With PBE+D3(BJ), we obtain for AlBN2 in Cm, no. 8 an E_mix (ref. BN and AlN, both P63mc) of 324.9 meV/atom.